Q: What does RPBE//rev-vdW-DF2 give for the bond-breaking step that turns adsorbed AlH2F into adsorbed AlHF plus hydrogen adatom on Al/Co-terminated CoAl(110)?
A: The activation energy (E_a) relative to the adsorbed reactant state is 0.01 eV and the transition-state energy relative to the gas-phase reactant is -2.93 eV.

Q: What does DD-PBE0 on HSE06 geometries give for the Al_{Si}-C_{i} complex in silicon (Si) (charge 0, spin 1/2, about C2v symmetry, nucleus: Si with 3 Si at 2.33 to 2.34 Å and 1 Al at 2.35 Å, 3.51 Å from the atom with the most spin, mean of 2 alike)?
A: The spin density integrated over the atom's Voronoi cell is 0.038 electrons.

Q: What does r²SCAN give for amorphous indium gallium oxide (In:Ga = 1:1 in atomic ratio) with interstitial oxygen (charge 0, as a peroxide ion, with O bonded to Ga at 1.95 Å, and O bonded to Ga at 1.92 Å, Ga at 1.96 Å) (remark: a learned potential made the glass)?
A: The O–O bond length is 1.476 Å, the highest local vibrational mode frequency of the defect (harmonic, frozen host) is 899 cm^-1 and the average Bader charge of those O atoms is -0.72 e.

Q: What does r²SCAN+rVV10 give for a 4-atom W cluster on TiN(111) capped by 1 ML NH occupying the N sites of the following layer (remark: an idealized termination; this method missed its lab check; reactions weren't searched for, so a lower one may exist)?
A: The energy of the surface-bond-breaking configuration relative to the lowest-energy intact configuration is -5.16 eV.

Q: What does rev-vdW-DF2 give for the reaction C6H6* → cyclo[CCHCHCHCHCH]* + H* on Ru(0001) (remark: not checked against measurements)?
A: The reaction energy with each species adsorbed separately is 0.28 eV.

Q: What does HSE06-D3(BJ)//r²SCAN+rVV10 give for MoCl5 adsorbed on a full inhibitor layer of pinacolborane (bound by HBpin + H* → BC6H12O2* + H2; 2.8 per nm²) on a-SiO2 with a surface OH coverage of 4.1 per nm² (in-plane cell area 1.45 nm²) (remark: not checked against measurements; one patch of a glass that a learned potential made; the reference layer relaxed to a lower form; the slab has a lower form)?
A: The molecular adsorption energy (negative if bound) is -0.75 eV.

Q: What does PBE0-D3(BJ) on r²SCAN+rVV10 geometries give for the reaction Si-C + NH3 → Si-NH2 + H-C of one molecule with one Si-C bond in hydrogenated amorphous silicon carbonitride (SiCN:H) with 39% H (modelled as Si36N22C28H54) (at one 1.85 Å bond picked as typical, with the attacked Si bonded to 1 N and 3 C, and the leaving C to 1 H and 3 Si at angles of 104°, 111° and 116° to the bond) (remark: the glass is a bond-switching model)?
A: The calculated band gap E_g at Γ of the pristine host (no molecule present) is 5.49 eV, the calculated E_g(Γ) of the cell in the reactant complex is 5.43 eV, the calculated supercell bandgap at the Γ point in the transition state is 4.51 eV and the calculated cell bandgap at the Γ point after the reaction is 5.33 eV.

Q: What does r²SCAN give for an O atom (bonded to 1 In and 2 Ga; 2.70 Å from the defect) at interstitial H (charge -1; as a hydroxyl; nearest metals Ga at 2.3 Å, In at 2.6 Å, In at 2.7 Å, Ga at 2.7 Å and In at 2.9 Å) in a-In–Ga–Zn–O with cation ratio In:Ga:Zn = 2:2:1 (remark: such values missed their lab check; a learned potential made the glass; the structure isn't a minimum in HSE06; metals trap two of the electrons, and in HSE06 such forms are almost never as stable as charge +1)?
A: The NQCC C_Q for ¹⁷O is 5.13 MHz and the quadrupolar asymmetry parameter η_Q is 0.58.

Task: estimate the PBE0-D4//rev-vdW-DF2 result for the sublimation Ga2(C7H10NO)2(Me)4(s) → Ga2(C7H10NO)2(Me)4(g) (C7H10NO has SMILES [O-]N=C1CC2CCC1C2) (crystalline molecular solid, C2/c symmetry, primitive-cell Z = 2) (remark: the same calculation in rev-vdW-DF2 missed its lab check on differences between like compounds).
Answer: static-lattice sublimation energy 139.7 kJ/mol, molar enthalpy of sublimation at T = 298 K, taken as the electronic sublimation energy minus 2RT 134.8 kJ/mol and D4 vdW part of the vibrationless sublimation energy 151.0 kJ/mol

Q: What does r²SCAN on r²SCAN+rVV10 geometries give for a C atom (bonded to H, O and 2 C) of intact adsorbed AlMe2(OiPr) on Mo(110), with half a layer of O in threefold hollows (2×1) (coverage 0.89 per nm²) (remark: at best metastable, as a reacted form is lower)?
A: The ground-state partial charge on C from Bader analysis is 0.38 e, the C Bader charge (core-hole state, incl. hole charge) is -0.65 e and the core-hole-induced increase in the adsorbate's Bader electron count (overestimates CT) is 0.36.

Task: estimate the PBEsol result for the Σ5 (001) twist grain boundary in CsCl-type IrAl (remark: not checked against measurements; a lower structure may exist).
Answer: GB energy 1.554 J/m^2

Task: estimate the PBEsol result for diffusion of the Cu self-interstitial along the coincidence interface of Al-terminated θ-CuAl2(001) with TiN(001) (matched at 1:4 surface cells, rotated by 0°, TiN strained by 0.3% and 0.3%) (remark: the same calculation in r2SCAN missed its lab check; an idealized interface).
Answer: E_segr vs the same defect in bulk CuAl2 (<0 = bound) -1.46 eV

Q: What does r²SCAN+rVV10 give for Ruddlesden-Popper Sr3Ti2O7 with 2 Al for Ti and 1 O vacancy in 2 formula units (lowest arrangement found, stress-free, space group Cmmm) (remark: not checked against measurements)?
A: The effective co-ordination number of titanium is 6, the max. Ti displacement from ideal site is 0.02 Å, the average length of the bonds to aluminum is 1.847 Å, the shortest nearest-neighbour bond length at Al sites is 1.791 Å, the effective co-ordination number of aluminum is 5 and the max. Al displacement from ideal site is 0.27 Å.

Q: What does PBEsol+SOC + Landauer transport give for the Σ33 (714)[11-2] symmetric tilt grain boundary in fcc Ir (remark: the same calculation in r2SCAN missed its lab check; may not be converged)?
A: The specific resistance is 0.564 fΩ m², the R̄ is 52.4 % and the area-normalized Landauer conductance is 0.9284 ×10¹⁵ S/m².

Task: estimate the CCSD(T)//PBE0-D3(BJ) result for the gas-phase reaction SiMeCl3 + H2O → SiMeCl2(OH) + HCl.
Answer: ΔH_298K for the reaction -18.7 kJ/mol

Q: What does ωB97M-V/SMD//B3LYP-D4 give for the aqueous cleavage of the Si-H bond of Si(OSiH3)(SiH3)(OH)-H (a cluster model of silicon with oxygen) by HF2⁻ (3 additional explicit water molecules, 1 M etchant, associative mechanism) (remark: this method missed its lab check)?
A: The ΔG‡ at 25 °C (maximum rise in G from the reactants or any prior minimum) is 42.9 kJ/mol, the log10 of the Eyring rate constant per bond (s⁻¹) at 25 °C and 1 M etchant is 5.3 and the dilute-limit log k at 25 °C (k = second-order Eyring rate constant per bond in M⁻¹ s⁻¹) is 5.3.

Task: estimate the ωB97M-V/SMD//B3LYP-D4 result for the aqueous cleavage of the Ge-Ge bond of GeH(SiH3)2-GeH3 (a cluster model of SiGe) by water (3 further explicit waters, in pure water, direct path with no adduct) (remark: this method missed its lab check; the change with temperature is unreliable; ωB97M-V's barriers for Ge and SiGe are far above those from measured etch rates).
Answer: ΔG‡ at 80 °C (maximum rise in G from the reactants or any prior minimum) 195.8 kJ/mol, per-bond log10 TST rate (rate in s⁻¹) in water alone at T = 80 °C -16.1, ΔG‡ at 160 °C (maximum rise in G from the reactants or any prior minimum) 207.6 kJ/mol and per-bond log10 TST rate (rate in s⁻¹) in water alone at T = 160 °C -12.1

Q: What does LAK ΔSCF on r²SCAN geometries give for a Zn atom (with a share of the trapped electrons; neighbours O at 1.92, 1.96 and 2.02 Å; nearest metal In at 2.67 Å; 1.98 Å from the defect) at an O vacancy (charge 0; the missing O was bonded to 2 In and 2 Zn; nearest metals In at 2.0 Å, Zn at 2.0 Å, Zn at 2.1 Å, In at 2.4 Å and Zn at 3.4 Å) in amorphous In-Zn oxide (In:Zn = 1:2) (remark: not checked against measurements; a learned potential made the glass; it may ionize in a larger cell)?
A: The core-electron binding energy shift ΔCEBE of Zn 2p from the Zn mean in the defect-free film is -0.17 eV.

Task: estimate the LC-ωPBE-D3(BJ)/SMD//B3LYP-D4 result for Si–Si bond scission by HF2⁻ in water for the silicon model cluster SiH2(OH)–SiH3 (3 additional explicit water molecules, 1 M etchant, associative mechanism) (remark: this method missed its lab check; the change with temperature is unreliable).
Answer: log10 of the Eyring rate constant per bond (s⁻¹) at 80 °C and 1 M etchant -0.5

Task: estimate the scalar-relativistic CCSD(T) result for the helium–antimony neutral-atom pair in isolation (lowest-energy state found, with respect to the isolated atoms) (remark: not checked against measurements).
Answer: interaction energy ΔE_int at 0.1 Å 6847.8 eV, interaction energy ΔE_int at 0.125 Å 4729.4 eV, interaction energy ΔE_int at 0.15 Å 3449.7 eV, interaction energy ΔE_int at 0.2 Å 2058.1 eV, interaction energy ΔE_int at 0.25 Å 1332.4 eV and interaction energy ΔE_int at 0.3 Å 893.0 eV

Q: What does ωB97X-D3(BJ) give for the gas-phase abstraction TiBr4 + H → TiBr3 + HBr?
A: The distance between the Ti and Br atoms of the reacting bond in the first reactant is 2.30 Å, the Mayer bond index for the Ti-Br bond that reacts in the first reactant is 1.24 and the Ti Hirshfeld charge (first reactant) is 0.30 e.

Task: estimate the scalar-relativistic ωB97M-V result for an isolated pair of neutral Tl atoms (lowest electronic state found, relative to the separate atoms) (remark: not checked against measurements).
Answer: interaction energy ΔE_int at 1 Å 416.7 eV and interaction energy ΔE_int at 1.1 Å 269.5 eV

Task: estimate the HSE06 on r²SCAN+rVV10 geometries result for Pca21-phase Hf0.5Zr0.5O2 with silicon on 6.25% of its cation sites and charge-uncompensated vacancies on 3.12% of its O sites (stress-free, one Hf15Zr15Si2O62 SQS, homogeneous ferroelectric reversal along the tetragonal-mediated path) (remark: the polar phase is strongly distorted).
Answer: calculated bandgap energy (at the transition state) 1.97 eV

Q: What does r²SCAN give for CaNi2Si2 (calcium nickel silicide) [#139] (remark: not checked against measurements)?
A: The contribution of open sheets to the total Fermi surface area is 93 % and the closed hole pocket share of the Fermi surface area is 7 %.

Task: estimate the r²SCAN+rVV10 result for a shorted capacitor of polar (Pca21) Hf0.5Zr0.5O2 (001) between W(110) electrodes (8 cation planes thick, ordered alloy, bcc W strained to fit the film, abrupt single-domain model, polarization counted from cubic fluorite, polarized from bottom to top, with one O moved from the film's outermost layer into the electrode at the top interface, one per 79 Å², neutral cell, planes counted from the interface that the polarization points away from) (remark: not checked against measurements).
Answer: local band energy relative to E_F in cation plane 1, with the defect minus without -0.02 eV, local band energy relative to E_F in cation plane 2, with the defect minus without -0.04 eV, local band energy relative to E_F in cation plane 3, with the defect minus without -0.05 eV, local band energy relative to E_F in cation plane 4, with the defect minus without -0.07 eV, local band energy relative to E_F in cation plane 5, with the defect minus without -0.09 eV and local band energy relative to E_F in cation plane 6, with the defect minus without -0.11 eV

Q: What does CCSD(T)//PBE0-D3(BJ) give for the gas-phase reaction Sn(tBu)(NMe2)3 → SnH(NMe2)3 + Me2C=CH2 (remark: not checked against measurements)?
A: The enthalpy of activation, ΔH‡, at T = 298 K for one step is 307.8 kJ/mol.

Q: What does PBEsol (partly with r²SCAN force constants) + T-matrix and Boltzmann transport give for the C_{Si} defect in beta-silicon nitride (charge state -2, off-center C, free-carrier scattering neglected, defect concentration 1×10²⁰ cm⁻³, directionally averaged) (remark: the same calculation in r2SCAN missed its lab check on dopants that give free carriers; this method makes the pure crystal's conductivity far too high)?
A: The κ_L (300 K, defect mass perturbation only) is 148 W m⁻¹ K⁻¹.

Task: estimate the r²SCAN result for an H atom (neighbours Zn at 1.75 Å (which has 3 O), In at 1.87 Å (4 O); nearest O at 2.76 and 2.76 Å; H at 2.13 Å) at an O vacancy holding two H (charge +1; as two H on metals; the missing O was bonded to 2 In, 1 Ga and 1 Zn; nearest metals In at 2.1 Å, Zn at 2.2 Å, Ga at 2.3 Å, In at 2.7 Å and Zn at 3.1 Å) in amorphous InGaZnO4 (remark: a learned potential made the glass; the structure isn't a minimum in HSE06; this form is never the stable one in HSE06).
Answer: ¹H isotropic hyperfine parameter a 58.9 MHz, weakest principal hyperfine coupling to the hydrogen-1 nucleus 54.7 MHz, second-strongest principal hyperfine coupling to the hydrogen-1 nucleus 55.7 MHz and largest-magnitude principal value of the ¹H hyperfine tensor 66.3 MHz

Q: What does one-shot HSE06 on r²SCAN+rVV10 orbitals and geometries give for a free-standing (110) film of 6 cation layers cut from tetragonal (P42/nmc) HfO2 (indexed on a 3.6 × 3.6 × 5.2 Å cell, 2×1 cell, bare, held to its symmetry) (remark: this method missed its lab check; keeps its phase only while its symmetry is held; the k-mesh can miss a band edge)?
A: The IE from the bulk valence band edge (two-face mean) is 9.02 eV.

Q: What does r²SCAN give for shear displacement of 1/2[1-10] across the (111) slip plane in cadmium sulfide (CdS) [#216] (shuffle-set slip) (remark: not checked against measurements)?
A: The unstable stacking-fault energy, relaxed only along the normal is 545 mJ/m², the fraction of the full slip at which the generalized stacking fault energy peaks, relaxed only along the normal is 0.5 and the maximum restoring stress, relaxation along the plane normal only is 4.45 GPa.

Q: What does r²SCAN give for the H-N interstitial pair in tantalum (Ta) [#229] (108-atom host supercell) (remark: not checked against measurements; only an order of magnitude, with no vibrational entropy)?
A: The equilibrium log₁₀[c_pair/(c_1 c_2)] in dilute solution at 100 °C (c_1 and c_2 for unpaired atoms, all concentrations per host atom) is 1.1 and the equilibrium log₁₀[c_pair/(c_1 c_2)] in dilute solution at 400 °C (c_1 and c_2 for unpaired atoms, all concentrations per host atom) is 0.9.

Q: What does CCSD(T)//ωB97X-D3(BJ) give for the gas-phase dissociative electron attachment e⁻ + CHF2CN → CHF2 + CN⁻ (parent molecule: difluoroacetonitrile) (remark: not checked against measurements)?
A: The thermochemical threshold at 0 K is 0.93 eV.